Calculated properties

Task: estimate the PBEsol at r2SCAN's lattice result for C on Si's site next to Mg on Si's site in alpha-quartz SiO2 [P3221] (charge -2, C1 symmetry, local vibrational mode: the 2nd highest of 4, mostly of atoms other than the defect's C, in a phonon gap) (remark: its lab check passed, but had no case like this).
Answer: harmonic wavenumber 956 cm-1

Task: estimate the RPBE//r2SCAN+rVV10 result for the reaction In(CH3)3(g) → In(CH3)2* + CH3* (dissociative adsorption; In(CH3)2 goes to the P atom and CH3 to the In atom) at the two atoms of one dimer (bare In and bare P) on pristine mixed-dimer-terminated InP(001)-2×4 (A = 2.77 nm² per surface cell) (remark: r2SCAN+rVV10 missed its lab check on barriers).
Answer: activation barrier (from the adsorbed state) 0.26 eV, transition-state energy (relative to the separated reactants) 0.11 eV and reverse barrier 0.78 eV